{"formula": "free-standing (-111) slab of monoclinic (P21/c) Hf₀.₅Zr₀.₅O₂ with 6 cation layers", "case": "Hf and Zr in alternate planes, bare, doped with 2 Y for Hf and 1 O vacancy per 44 Å² cell, dopants in the outermost cation layer", "xc": "PBEsol on r2SCAN+rVV10 geometries", "remark": "not checked against measurements", "dissolution energy of bixbyite Y₂O₃ with displaced host cations forming monoclinic HfO₂ [eV per Y]": -0.333, "change in E_vac(dopant side) − E_vac(far side) due to doping [eV]": -1.07}
{"formula": "a free-standing (0001) film of 7 cation layers cut from α (corundum, R-3c) Al2O3", "case": "indexed on a 4.8 × 4.8 × 13.0 Å cell, 2×2 cell, bare, doped with 1 Y for Al per 78 Å² cell, dopants in the second cation layer", "xc": "PBEsol on r2SCAN+rVV10 geometries", "remark": "not checked against measurements", "solution energy (taking up bixbyite Y2O3 and giving off corundum) [eV per Y]": 2.445, "change in E_vac(dopant side) − E_vac(far side) due to doping [eV]": -0.18}
{"formula": "free-standing (001) slab of monoclinic (P21/c) HfO₂ with 6 cation layers", "case": "2×1 cell, bare, doped with 2 Y for Hf and 1 O vacancy per 53 Å² cell, dopants in the second cation layer", "xc": "PBEsol on r2SCAN+rVV10 geometries", "remark": "not checked against measurements; includes a move of the O vacancy to the surface", "dissolution energy of bixbyite Y₂O₃ with displaced host cations forming monoclinic HfO₂ [eV per Y]": 0.320, "change in E_vac(dopant side) − E_vac(far side) due to doping [eV]": -1.05}
{"formula": "a free-standing (100) film of 6 cation layers cut from polar orthorhombic (Pca21) ZrO2", "case": "polar axis c, 1×2 cell, bare, doped with 2 Y for Zr and 1 O vacancy per 51 Å² cell, dopants in the second cation layer", "xc": "LDA on r2SCAN+rVV10 geometries", "remark": "not checked against measurements; the doped film is only metastable", "dissolution energy of bixbyite Y₂O₃ with displaced host cations forming monoclinic ZrO₂ [eV per Y]": 0.309, "change in E_vac(dopant side) − E_vac(far side) due to doping [eV]": -0.36}